{"compound": "RhSi", "space_group": "Pnma", "system": "Cl trapped at a vacancy of Rh, Cl next to 4 Si and 1 Rh", "method": "DFT-r2SCAN", "nearest Cl–Si separation [angstrom]": 2.24, "nearest Cl–Rh separation [angstrom]": 2.34, "Cl offset from the closest perfect-lattice Rh position (a vacancy) [angstrom]": 0.76}